We ran r²SCAN on WAl5 (space group P6_322, #182) and found that its percent change in lattice parameter a per 1% change in volume is 0.35 and its Δc/c0 in percent at a ΔV/V0 of 1% is 0.29. When Ce2N2Se (space group P-3m1, #164) is calculated with r²SCAN, the percent change in lattice parameter a per 1% change in volume is 0.33 and the Δc/c0 in percent at a ΔV/V0 of 1% is 0.35. We ran r2SCAN+rVV10 on CuAlSnSe4 (space group I-4, #82) and found that its percent change in lattice parameter a per 1% change in volume is 0.36 and its Δc/c0 in percent at a ΔV/V0 of 1% is 0.27. We ran r²SCAN on Ba2YCu4O8 (space group Cmmm, #65) and found that its percent change in lattice parameter a per 1% change in volume is 0.10, its relative change in lattice constant b (%) for a volume expansion of 1% is 0.54 and its Δc/c0 in percent at a ΔV/V0 of 1% is 0.36. We ran r²SCAN on Ba3ZnRu2O9 (space group P6_3/mmc, #194) and found that its percent change in lattice parameter a per 1% change in volume is 0.34 and its Δc/c0 in percent at a ΔV/V0 of 1% is 0.33. We ran r2SCAN+U on Mn(BF4)2 (space group Pnma, #62) and found that its percent change in lattice parameter a per 1% change in volume is 0.38, its relative change in lattice constant b (%) for a volume expansion of 1% is 0.25 and its Δc/c0 in percent at a ΔV/V0 of 1% is 0.36. We ran r2SCAN+rVV10 on α-As2Se3 and found that its percent change in lattice parameter a per 1% change in volume is 0.55, its relative change in lattice constant b (%) for a volume expansion of 1% is 0.46 and its Δc/c0 in percent at a ΔV/V0 of 1% is 0.05. We ran r2SCAN+rVV10 on Sr2Ca2As2O (space group I4/mmm, #139) and found that its percent change in lattice parameter a per 1% change in volume is 0.31 and its Δc/c0 in percent at a ΔV/V0 of 1% is 0.38.